First-principles data

Formula, Space group, Theory, D_calc [g/cm^3], Energy above the convex hull of competing phases [meV per atom]
monoclinic Bi2 Fe1 Na1 O6, P21, r2SCAN+U, 7.75, 38
tetragonal Ge1 Ni1 O4 Zn1, P4122, r2SCAN+U, 6.06, -27